First-principles data

## CH3CH(CH3)CH3 at Al-terminated ZrAl3(110) (D0₂₃ phase)
detailed balance with unit sticking on r2SCAN+rVV10//rev-vdW-DF2 results
remark: the same calculation in rev-vdW-DF2 missed its lab check on binding energies
log10 of the desorption rate constant in s⁻¹ (200 °C): 11.9
log10 of the desorption rate constant in s⁻¹ (300 °C): 12.3
log10 of the desorption rate constant in s⁻¹ (400 °C): 12.6

## SiF2I2 surface species on NiSi(010) with Ni and Si in the outermost layer (axis lengths b < a < c)
detailed balance with unit sticking on r2SCAN+rVV10//rev-vdW-DF2 results
remark: the same calculation in rev-vdW-DF2 missed its lab check on binding energies
log10 of the desorption rate constant in s⁻¹ (200 °C): 10.2
log10 of the desorption rate constant in s⁻¹ (300 °C): 11.3
log10 of the desorption rate constant in s⁻¹ (400 °C): 12.0

## cyclic CH(CH3)CH2CH2CH2CH2 adsorbed on the Ir(100) surface
detailed balance with unit sticking on optB88-vdW//rev-vdW-DF2 results
remark: the same calculation in rev-vdW-DF2 missed its lab check on binding energies
log10 of the desorption rate constant in s⁻¹ (200 °C): 6.8
log10 of the desorption rate constant in s⁻¹ (300 °C): 8.5
log10 of the desorption rate constant in s⁻¹ (400 °C): 9.7

## CH2CHCHCCH2 adsorbed on Al/Cu-terminated η2-CuAl (001) (b < c < a axis convention)
detailed balance with unit sticking on r2SCAN+rVV10//rev-vdW-DF2 results
remark: the same calculation in rev-vdW-DF2 missed its lab check on binding energies
log10 of the desorption rate constant in s⁻¹ (200 °C): -8.2
log10 of the desorption rate constant in s⁻¹ (300 °C): -3.4
log10 of the desorption rate constant in s⁻¹ (400 °C): -0.1

## SiCl3OC(CH3)(CHC(CH3)(O)) adsorbed on Sc/Si-terminated ScSi(010) (axes c < a < b)
detailed balance with unit sticking on optB88-vdW//rev-vdW-DF2 results
remark: the same calculation in rev-vdW-DF2 missed its lab check on binding energies; a lower, chelated state may have been missed
log10 of the desorption rate constant in s⁻¹ (200 °C): -19.6
log10 of the desorption rate constant in s⁻¹ (300 °C): -12.9
log10 of the desorption rate constant in s⁻¹ (400 °C): -8.2

## AlH2(iPr-amd) adsorbed on Al-terminated Ni2Al3(10-11), iPr-amd: N,N'-diisopropylacetamidinate
detailed balance with unit sticking on optB88-vdW//rev-vdW-DF2 results
remark: the same calculation in rev-vdW-DF2 missed its lab check on binding energies
log10 of the desorption rate constant in s⁻¹ (200 °C): -2.8
log10 of the desorption rate constant in s⁻¹ (300 °C): 1.3
log10 of the desorption rate constant in s⁻¹ (400 °C): 4.2

## adsorbed cyclo[C(CH3)(SiCl3)CHCHCHCH] on Si-terminated ZrSi2(021) (lattice setting c < a < b)
detailed balance with unit sticking on r2SCAN+rVV10//rev-vdW-DF2 results
remark: the same calculation in rev-vdW-DF2 missed its lab check on binding energies
log10 of the desorption rate constant in s⁻¹ (200 °C): 5.8
log10 of the desorption rate constant in s⁻¹ (300 °C): 8.0
log10 of the desorption rate constant in s⁻¹ (400 °C): 9.6

## CH3CH(CH3)NCHCH3 adsorbed on Al-terminated NiAl(100)
detailed balance with unit sticking on RPBE//rev-vdW-DF2 results
remark: the same calculation in rev-vdW-DF2 missed its lab check on binding energies
log10 of the desorption rate constant in s⁻¹ (200 °C): 7.4
log10 of the desorption rate constant in s⁻¹ (300 °C): 9.4
log10 of the desorption rate constant in s⁻¹ (400 °C): 10.7